[GGA-PBEsol] Mo12Ir2PtAl (Pmm2), neutral Ir-on-Mo antisite (next to 3 Ir, 10 Mo and 1 Pt), 32-atom cell: D(E) averaged from about 0.4 eV below to about 0.4 eV above EF = 0.827 states/eV per atom
[r2SCAN+SOC] BiIrO4 (P-1), neutral iridium-on-bismuth antisite defect, cell size N_atoms = 36: D(E) averaged from about 0.4 eV below to about 0.4 eV above EF = 0.474 states/eV per atom